First-principles data

SiBr2 in Cmcm
functional: r²SCAN+rVV10
heat of formation: -0.7 eV atom⁻¹